DFT results

the gas-phase dissociation SnCl2(OMe2)⁻ (in loosely held pieces) → SnCl(OMe2) + Cl⁻ by ωB97M-V//ωB97X-D3(BJ) (remark: not checked against measurements) -> dissociation energy at 0 K 1.65 eV
the gas-phase dissociation SnF2Br2⁺ → SnF2Br⁺ + Br by ωB97M-V//ωB97X-D3(BJ) (remark: not checked against measurements) -> dissociation energy at 0 K 1.11 eV
CF$_{3}$ neutral loss (BH$_{2}$(CF$_{3}$)⁻ → BH$_{2}$⁻, gas phase) by ωB97M-V//ωB97X-D3(BJ) (remark: not checked against measurements; a ground state's spin is unsure) -> dissociation energy at 0 K 5.17 eV
gas-phase dissociation Si(OH)(OMe)3⁺ → Si(OMe)3 + OH⁺ by ωB97M-V//ωB97X-D3(BJ) (remark: not checked against measurements) -> dissociation energy at 0 K 9.22 eV
gas-phase elimination of an atomic oxygen anion from RuOBr$_{3}$⁻ to leave RuBr$_{3}$ by ωB97M-V//ωB97X-D3(BJ) (remark: not checked against measurements; unsure, as CCSD(T) disagrees) -> dissociation energy at 0 K 6.58 eV
gas-phase dissociation Hf(NMe2)2(OEt)⁻ → Hf(NMe2)(OEt)⁻ + NMe2 by ωB97M-V//ωB97X-D3(BJ) (remark: not checked against measurements) -> dissociation energy at 0 K 3.81 eV
bond cleavage in the gas-phase Nb(NH$_{2}$) anion yielding neutral Nb and the NH$_{2}$ anion by ωB97M-V//ωB97X-D3(BJ) (remark: not checked against measurements) -> dissociation energy at 0 K 3.75 eV
gas-phase dissociation Si(NH2)(NMe2)⁺ → Si(NH2) + NMe2⁺ by ωB97M-V//ωB97X-D3(BJ) (remark: not checked against measurements; a ground state's spin is unsure; the ion is taken intact, though it has a lower isomer) -> dissociation energy at 0 K 4.63 eV
the gas-phase dissociation Pt(acac)2⁻ → Pt(acac) + acac⁻, acac: acetylacetonato by ωB97M-V//ωB97X-D3(BJ) (remark: not checked against measurements) -> dissociation energy at 0 K 2.05 eV
gas-phase elimination of an atomic hydrogen anion from RhH$_{2}$Cl⁻ to leave RhHCl by ωB97M-V//ωB97X-D3(BJ) (remark: not checked against measurements) -> dissociation energy at 0 K 4.32 eV
the gas-phase dissociation Si(iPr)F2⁺ → Si(iPr)F + F⁺ by ωB97M-V//ωB97X-D3(BJ) (remark: not checked against measurements) -> dissociation energy at 0 K 15.23 eV
the gas-phase dissociation SiH3(hfac)⁻ → SiH2(hfac) + H⁻, hfac: hexafluoroacetylacetonato by ωB97M-V//ωB97X-D3(BJ) (remark: not checked against measurements) -> dissociation energy at 0 K 2.96 eV
gas-phase unimolecular decomposition of the CHF$_{2}$CF$_{2}$CHF$_{2}$ cation to CHF$_{2}$CF$_{2}$CHF + F⁺, parent molecule: 1,1,2,2,3,3-hexafluoropropane by ωB97M-V//ωB97X-D3(BJ) (remark: not checked against measurements) -> dissociation energy at 0 K 11.00 eV
gas-phase dissociation TiH3(SH)⁺ (rearranged) → TiH3⁺ (rearranged) + SH by ωB97M-V//ωB97X-D3(BJ) (remark: not checked against measurements; unsure, as CCSD(T) disagrees) -> dissociation energy at 0 K 2.66 eV
removal of one neutral hydrogen atom from gaseous ZrHCl$_{2}$⁻ to leave ZrCl$_{2}$⁻ by ωB97M-V//ωB97X-D3(BJ) (remark: not checked against measurements; a ground state's spin is unsure) -> dissociation energy at 0 K 2.86 eV
gas-phase dissociation InF3(SMe2)⁺ (in loosely held pieces) → InF2(SMe2)⁺ + F by ωB97M-V//ωB97X-D3(BJ) (remark: not checked against measurements) -> dissociation energy at 0 K 2.57 eV
gas-phase dissociation MgCl(NHMe)⁺ → MgCl + NHMe⁺ (rearranged) by ωB97M-V//ωB97X-D3(BJ) (remark: not checked against measurements) -> dissociation energy at 0 K 1.04 eV
gas-phase dissociation SiMe3(OPh)⁺ → SiMe2(OPh) + CH3⁺ by ωB97M-V//ωB97X-D3(BJ) (remark: not checked against measurements) -> dissociation energy at 0 K 5.97 eV
H atom loss from the rearranged gas-phase CHFBrI⁺ ion to give CFBrI⁺ by ωB97M-V//ωB97X-D3(BJ) (remark: not checked against measurements) -> dissociation energy at 0 K 2.16 eV
gas-phase dissociation Ir(dmae)⁻ → Ir + dmae⁻, dmae: 2-dimethylaminoethoxo by ωB97M-V//ωB97X-D3(BJ) (remark: not checked against measurements; a ground state's spin is unsure) -> dissociation energy at 0 K 2.19 eV
gas-phase fragmentation of the AuBr anion to Br⁻ and neutral Au by ωB97M-V//ωB97X-D3(BJ) (remark: not checked against measurements) -> dissociation energy at 0 K 1.34 eV
gas-phase Ge–Br bond cleavage in GeBr⁻ yielding Ge⁻ + Br by ωB97M-V//ωB97X-D3(BJ) (remark: not checked against measurements) -> dissociation energy at 0 K 3.59 eV
gas-phase dissociation RuMe⁺ → Ru⁺ + CH3 by ωB97M-V//ωB97X-D3(BJ) (remark: not checked against measurements; a ground state's spin is unsure; an atom's spin-orbit lowering may be too small) -> dissociation energy at 0 K 1.72 eV
removal of one neutral fluorine atom from gaseous SFCl⁻ to leave SCl⁻ by ωB97M-V//ωB97X-D3(BJ) (remark: not checked against measurements) -> dissociation energy at 0 K 2.85 eV
the gas-phase dissociation SiMe2⁻ → SiMe⁻ + CH3 by ωB97M-V//ωB97X-D3(BJ) (remark: not checked against measurements) -> dissociation energy at 0 K 2.84 eV
gas-phase dissociation Ir(allyl)(CO)2⁻ → Ir(allyl)(CO)⁻ + CO by ωB97M-V//ωB97X-D3(BJ) (remark: not checked against measurements) -> dissociation energy at 0 K 1.84 eV
the gas-phase dissociation SnCl4(NHMe2)⁻ → SnCl3(NHMe2) + Cl⁻ by ωB97M-V//ωB97X-D3(BJ) (remark: not checked against measurements) -> dissociation energy at 0 K 1.89 eV
dissociation of HfCl$_{4}$(PH$_{3}$)⁺ into HfCl$_{4}$⁺ and PH$_{3}$ in the gas phase by ωB97M-V//ωB97X-D3(BJ) (remark: not checked against measurements) -> dissociation energy at 0 K 2.07 eV
the gas-phase dissociation Pd(PF3)2⁻ → Pd(PF3)⁻ + PF3 by ωB97M-V//ωB97X-D3(BJ) (remark: not checked against measurements) -> dissociation energy at 0 K 1.32 eV
the gas-phase dissociation CH2=CMeCOOMe⁻ → CH3C(CH2)C(O)OCH2 + H⁻, parent molecule: methyl methacrylate by ωB97M-V//ωB97X-D3(BJ) (remark: not checked against measurements; a structure keeps a stray imaginary mode; the ion is at best metastable) -> dissociation energy at 0 K 3.27 eV
the gas-phase dissociation BF3(py)⁻ → BF3⁻ + pyridine, py: pyridine by ωB97M-V//ωB97X-D3(BJ) (remark: not checked against measurements) -> dissociation energy at 0 K 2.52 eV
the gas-phase dissociation Si(tBu)F3⁺ → Si(tBu)F2⁺ + F by ωB97M-V//ωB97X-D3(BJ) (remark: not checked against measurements) -> dissociation energy at 0 K 4.34 eV